compound  symmetry  theory  largest principal effective mass of holes [m₀]  vertical energy spacing from the valence band edge to the next band below [eV]  minimum VB1–VB2 splitting over states near the VBM [eV]  energy separation between the VBM and the opposite-spin valence band edge [eV]
CaZn₂P₂  P3̄m1  r2SCAN+rVV10  0.67  0.00  0.00  0.00